Computed values

We ran r²SCAN on hexagonal ordered WSe₁.₅S₀.₅ in P6̄m2 and found that its conduction-band effective mass is 0.83 m_e.
When hexagonal potassium rhenium phosphide KReP₂ in P6₃/mmc is calculated with an independent-particle absorption spectrum (r²SCAN+rVV10, shifted to G0W0's gap), the birefringence Δn at 1064 nm is 1.240, the n(1064 nm) is 3.83 and the calculated energy of the absorption threshold above the fundamental gap is 0.12 eV.
We ran r²SCAN on monoclinic lithium aluminum fluoride LiAlF₄ in C2/m and found that its formation energy is -3.54 eV per atom.
We ran r²SCAN+rVV10 on Na2Hg3PbBi4 in P4/mmm and found that its planar-surface αs is 16 %, its −ε′/ε″ (633 nm) is 1.49, its reflectance (633 nm) is 82 %, its daylight transmittance at a film thickness of 10 nm is 26 %, its reflectance difference between polarizations at 633 nm is 12 points and its plasma frequency anisotropy ωp,mid/ωp,max along the principal axes is 1.
When orthorhombic barium palladium germanide Ba₂Pd₃Ge₅ in Ibam is calculated with r²SCAN, the cell volume per atom is 21.3 Å³/atom.
We ran phonons alone in r²SCAN, at 300 K on hexagonal titanium niobium sulfide TiNbS₂ in P6̄m2 and found that its electronic mean free path ℓ at T = 300 K calculated with r²SCAN is 6.1 nm.
We ran optB88-vdW on hexagonal thallium niobium telluride TlNbTe₂ in P6̄m2 and found that its formation energy is -0.34 eV per atom.
When CsCl-type YTl is calculated with r²SCAN, the optical transmission window width above the lowest-energy plasmon is 0.62 eV, the bandwidth of hyperbolic dispersion is 0.00 eV, the chroma C* is 4, the CIE 1976 lightness (L*) is 84, the color coordinate a* is -2 and the CIELAB yellow-blue coordinate b* is 2.